Calculated properties

Calculations on W_n (n = 3) on an α-cristobalite SiO<sub>2</sub>(101) slab with 4.9 surface Si-H bonds per nm² (energetically best mounded or standing shape) with r²SCAN+rVV10 yield a minimum W–W distance within the cluster of 2.22 Å, a distance to the nearest surface H atom of 2.14 Å, a sum of the Bader charges of the cluster atoms of 0.10 e, a net Hirshfeld spin moment of the cluster of 0.1 Bohr magnetons and a cluster adhesion energy referenced to the unrelaxed gas-phase cluster in its supported shape (positive means bound) of 0.81 eV.

With r2SCAN meta-GGA, we obtain for an O atom (bonded to 3 In and 1 Ga; 3.17 Å from the defect) at an O vacancy (charge +2; the missing O was bonded to 1 In and 2 Ga; nearest metals In at 2.2 Å, Ga at 2.4 Å, Ga at 3.2 Å, In at 3.7 Å and Ga at 3.8 Å) in amorphous phase of In-Ga-Zn-O with 3:2:1 cation stoichiometry (remark: such values missed their lab check; a learned potential made the glass) an electric quadrupole coupling constant C_Q of the O-17 nucleus of 1.47 MHz and an electric-field-gradient (EFG) asymmetry η of 0.75.

With r2SCAN meta-GGA, we obtain for MgZnO<sub>2</sub> in space group Pmc2₁ doped to 2.6×10²¹ cm⁻³ with W on the Zn sublattice (12.5% of sites) (ordered alloy host, neutral periodic dopants, undoped r2SCAN lattice kept, Wyckoff site symmetry m, no SOC) (remark: not checked against measurements; the host is distorted throughout the cell; another form is close in energy, and other methods may prefer it; the valence band edge is ill-defined) a centroid of the lowest minority-spin W d-derived conduction-band level above the VBM of 4.92 eV, a bottom of the lowest-lying minority-spin tungsten d band in the conduction band above the valence-band edge of 4.24 eV, a top of the lowest spin-minority W d-derived band in the CB, measured from the VBM of 5.72 eV, a filling fraction of the lowest-lying minority-spin W d state in the conduction band of 0.0 % and a W-projected weight of the lowest spin-minority W d state in the conduction band of 60 %.

With rev-vdW-DF2, we obtain for the band of the Zr-F stretch of F bonded to two Zr (mixed with the antisymmetric Zr-F stretch of F bonded to three Zr; the higher in wavenumber of 2 such; 8 modes per cell) on fluorinated monoclinic ZrO2(-111), with 18.0 F per nm² (1.3 nm² cell) a mean bond distance of the stretching bonds of 2.035 Å.

With HSE06 on r²SCAN geometries, we obtain for an In atom (bonded to 6 O; 3.44 Å from the defect) at an O vacancy holding one H (charge +1; as H on metal; the missing O was bonded to 3 In and 1 Zn; nearest metals In at 2.1 Å, In at 2.2 Å, In at 2.6 Å, Zn at 3.3 Å and In at 3.4 Å) in indium zinc oxide (amorphous, 5 In per 1 Zn) (remark: such values missed their lab check, which had only other elements; a learned potential made the glass) an indium-115 quadrupolar coupling C_Q of 282 MHz.

With harmonic transition-state theory on RPBE//rev-vdW-DF2, we obtain for the SiH<sub>3</sub>Cl* → SiH<sub>3</sub>* + Cl* step on Si-terminated CoSi<sub>2</sub>(111) at an N,N'-diisopropylacetamidinate (iPr-amd) precoverage of 1.3 nm⁻² (1.49 nm² cell, iPr-amd: N,N'-diisopropylacetamidinate) a common logarithm of the rate constant of the back reaction in s⁻¹ per site, at 300 °C and unit coverages of -3.8 and a log10 of the unblocked reaction probability per gas-surface encounter at 300 °C (no blocking by the layer) of -20.0.

With LC-ωPBE-D3(BJ)/SMD//B3LYP-D4, we obtain for the aqueous reaction H2O2 + SiF(OH)3 → H2O + SiF(OH)2(OOH) (undissociated molecules at 1 mol/L in pure water, no explicit solvent) (remark: checked against only a few measurements) a ΔG of reaction (25 °C) of 32.9 kJ/mol.

Calculations on a Ga atom (bonded to 5 O; 3.41 Å from the defect) at an O vacancy holding one H (charge +1; as H on metal; the missing O was bonded to 1 In and 3 Ga; nearest metals Ga at 1.9 Å, Ga at 1.9 Å, Ga at 2.2 Å, In at 2.3 Å and Ga at 3.4 Å) in indium gallium oxide (amorphous, 1 In per 2 Ga) with r2SCAN meta-GGA (remark: not checked against measurements; a learned potential made the glass; without the cell's charged background, about 0.2 eV higher per unit of positive charge; with the core hole its sign may differ) yield an initial-state Ga 1s core-level shift (CLS) from the mean Ga binding energy in the defect-free film of -0.06 eV and an initial-state ΔBE(Ga 1s) vs. the same atom without the defect of 0.14 eV.

With r2SCAN meta-GGA, we obtain for Ga-site K in β-gallium oxide (6-fold O-coordinated Ga site, mean distance 2.00 Å, total magnetic moment 1 μB for q = +1 and 0 μB for q = 0) (remark: the same atoms are lower as another defect; from an extrapolated curve; such values missed their lab check) a lattice relaxation energy in charge state +1, starting from the relaxed structure of charge state 0 of 0.61 eV and a Huang–Rhys factor S for relaxation in charge state +1 from the geometry of charge state 0 of 14.

With DD-r²SCAN + one-dimensional multiphonon theory with HSE06 coupling, we obtain for W on In's site next to interstitial O in InGaZnO4 (P2/m) (with its cations ordered, on the In site with 6 O neighbours at a mean 2.19 Å, net spin 0 μB at charge +3 and 1 μB at charge +2, in a metastable form at charge +2) (remark: one charge is never the lowest (negative U); from an extrapolated curve; such values missed their lab check badly, and real capture can be far faster) a direct multiphonon electron capture cross-section at 300 K, charge state +3 of 3.9e-14 cm².

Calculations on acetic-acid-assisted hydrolysis of the Si-O bond in Si(OSiH<sub>3</sub>)<sub>2</sub>F-OSiH<sub>3</sub>, a cluster model of SiO<sub>2</sub>, in aqueous solution (1 M etchant, 3 more waters treated explicitly, associative channel, distinct from the lowest-lying path found) with LC-ωPBE-D3(BJ)/SMD//B3LYP-D4 (remark: this method missed its lab check) yield a Δ‡G at 25 °C (greatest increase from the reactants or any preceding local minimum) of 59.3 kJ/mol.

Calculations on As-on-Ga substitution close to the HfO<sub>2</sub>/GaAs(110) heterointerface (1.1 Å into the GaAs from interface 2, the lower (110) face of GaAs against HfO<sub>2</sub>, site bonded to 3 As + 1 O) with TASK (remark: one site in one model; a metastable level in HSE06; includes a wider rearrangement of the stack; not converged with the cell's size; the same calculation in HSE06 missed its lab check) yield a 0/-1 trap level above the GaAs valence band edge of 0.97 eV.

Calculations on the etch step (*N)2Si(OH)2 + H2O(g) → (*N)Si(OH)3 + *NH (H2O breaking the Si-N back bond; once the site has reacted with 1 H2O; the site also has a dative bond to *NH2) on β-Si3N4(0001) with 6.0 OH and 6.0 NH per nm² (1.50 nm² cell) with transition-state theory on rev-vdW-DF2//r²SCAN+rVV10 (remark: r2SCAN+rVV10 missed its lab check on barriers; a higher saddle may lie on the way; includes the relief of any strain from the step before; the surface is metastable, as it has a lower form) yield a log10(r/s⁻¹) for barrier crossing per vacant site from the gas at 1 Torr and 250 °C of -3.4, a log10(r/s⁻¹) for barrier crossing per vacant site from the gas at 1 Torr and 600 °C of -1.3, a log₁₀ of the surface reaction rate constant k (s⁻¹) from the adsorbed state at 25 °C of -7.4, a log₁₀ of the surface reaction rate constant k (s⁻¹) from the adsorbed state at 250 °C of 1.1 and a log₁₀ of the surface reaction rate constant k (s⁻¹) from the adsorbed state at 600 °C of 5.6.

With ωB97M(2) with measured sublimation enthalpies, we obtain for the reaction NiCp2(g) + 20 H2O(g) → Ni(s) + 10 CO2(g) + 25 H2(g) (remark: the same calculation in ωB97M-V missed its lab check) a 298 K reaction enthalpy of 6.53 eV.

With r2SCAN meta-GGA, we obtain for the recoil ejection of CuO from the surface of clean Cu(111) surface after addition of 9.1 O/nm² (outward-normal kick to the whole CuO group incl. shared ligands, 6 Cu-Cu, 1 Cu-O and 2 O-Cu bonds to the surface, Cu 0.75 Å below the highest atom, 0.66 nm² cell, 0 K) an average QTAIM charge of the Cu atoms directly bonded to it before the impulse of 0.49 e and an average QTAIM charge of the O atoms directly bonded to it before the impulse of -0.99 e.

Calculations on Ir in place of one W atom in the top plane of the W(100) surface with rev-vdW-DF2 (remark: this method missed its lab check on pure metals) yield a ΔE<sub>sub</sub> (Ir from Ir(s), W to W(s)) of -1.06 eV and a segregation energy E<sub>seg</sub> with respect to the same type of site at a depth of 4.6 Å (negative if this site is favoured) of -1.53 eV.

With PBEsol on HSE06 geometries, we obtain for a defect pair of Hf-site Si and Hf-site Si in hafnium oxide (HfO<sub>2</sub>) (Pca2<sub>1</sub>) (charge +1, spin 1/2, about C1 symmetry, nucleus: Hf with 7 O at 2.09 to 2.26 Å, 3.71 Å from the atom with the most spin) (remark: a lower, rearranged state exists; the electron may be partly the host's own) a Voronoi spin population of the atom of 0.001 electrons.

With HSE06 on r²SCAN geometries, we obtain for heavily thallium-doped Si<sub>3</sub>Ge (P-4m2) with 12.5% germanium-site substitution (1.5×10²¹ cm⁻³) (ordered alloy, neutral dopants in a periodic supercell, undoped r2SCAN lattice parameters, without SOC) (remark: not checked against measurements; the band is ill-defined at some k-points) a spectral weight of the unfolded band at the Fermi surface of 66 %, a projection of the band onto Tl atoms at the Fermi surface of 13 % and a band weight on replaced host atom (undoped, at FS) of 4.2 %.

Calculations on the 12 In atoms in indium gallium oxide (amorphous, 1 In per 5 Ga) (pristine structure from quench run 8) with r2SCAN meta-GGA (remark: such values missed their lab check, which had only other elements; a learned potential made the glass) yield an overall mean magnitude of the ¹¹⁵In NMR quadrupolar coupling C_Q of 222 MHz, a ⟨abs(C_Q)⟩ of ¹¹⁵In over the 5 sites with 5 In–O bonds each of 226 MHz and a ⟨abs(C_Q)⟩ of ¹¹⁵In over the 6 sites with 6 In–O bonds each of 217 MHz.

With ωB97M-V/SMD//B3LYP-D4, we obtain for Al-P bond breaking by HCl(aq) in AlP modeled as an Al(OH)<sub>2</sub>(H<sub>2</sub>O)-PH<sub>2</sub> cluster (route starting with metal binding of the new group, in 1 M pre-associated etchant with 3 extra explicit solvent waters) (remark: this method missed its lab check; includes the metal's uptake of water; the metal may hold too few waters) a complexation free energy at 25 °C (reactant complex minus separated reactants) of -27.2 kJ/mol, a G<sub>rel</sub> of the 1st TS (forming Al–Cl bond, 25 °C, zero at separated reactants) of -7.6 kJ/mol, a free-energy difference at 25 °C (first intermediate, with the bond intact and a non-water entering group attached to the metal, minus separated reactants) of -28.5 kJ/mol, a Gibbs free energy of the second transition state (H transfer) relative to the separated reactants at 25 °C of 16.3 kJ/mol, a G(INT2) − G(separated reactants) at 25 °C (bond intact, new non-aqua ligand on the metal) of -72.0 kJ/mol and a ΔG of the product complex vs. separated reactants (25 °C) of -101.1 kJ/mol.

With LC-ωPBE-D3(BJ)/SMD//B3LYP-D4, we obtain for the aqueous cleavage of the Zn-O bond of Zn(OH)(H2O)2-OSn(OH)3 (a cluster model of an oxide of In, Ga, Zn or Sn, such as IGZO or ITO) by water (model with 3 extra explicit waters, bond hydrolysis in pure water) (remark: this method missed its lab check; includes the metal's uptake of water; the metal may hold too few waters; forms with a further bridge, which can be much lower, were left out) a complexation free energy at 25 °C (reactant complex minus separated reactants) of -98.2 kJ/mol, a transition-state Gibbs energy with respect to the separated reactants (Zn–O scission, 25 °C) of -64.0 kJ/mol and a ΔG of the product complex vs. separated reactants (25 °C) of -71.8 kJ/mol.

Calculations on In-site Li in InAl<sub>3</sub>As<sub>4</sub> (P-43m) (chemically ordered alloy, elemental reservoirs (Δμ<sub>i</sub> = 0 for all species)) with HSE06 hybrid DFT (remark: not checked against measurements) yield an E<sub>form</sub> (E<sub>F</sub> at midgap) of 0.71 eV, a preferred defect charge q with the electron chemical potential at mid-gap of -2 e, a formation energy in the 0 charge state with the Fermi level at the valence band maximum of 2.06 eV and a formation energy in the -2 charge state with the Fermi level at the valence band maximum of 2.87 eV.

Calculations on a short-circuited metal-insulator-metal stack (metal: Pt(111), insulator: wurtzite Al<sub>0.67</sub>Sc<sub>0.33</sub>N(0001)) (8 cation planes thick, ordered alloy with zigzag chains of the rarer cation, fcc Pt strained to fit the film, single domain, with In in place of all the outermost cations at its top interface, polarized toward the top interface) with r²SCAN+rVV10 (remark: not checked against measurements; a band edge is near the Fermi level in r2SCAN+rVV10, so carriers may spill into the film) yield a polarisation along the film normal at mid-thickness as a proportion of its bulk value of 106 %.

With optB88-vdW//rev-vdW-DF2, we obtain for the reaction WO<sub>2</sub>Cl<sub>2</sub>* → WO<sub>2</sub>Cl* + Cl* on Si-terminated tetragonal WSi<sub>2</sub>(112) precovered with 4.0 N(CH<sub>3</sub>)<sub>2</sub> per nm² (1.24 nm² of surface per periodic cell) (remark: the same calculation in rev-vdW-DF2 missed its lab check on clean surfaces' barriers; the saddle has no imaginary mode on a rigid slab; the surface itself rearranges; the layer rearranges into a higher form than its reference, and a lower one may exist) a ΔΔE_TS (covered − clean, each vs. gas phase) of 1.41 eV.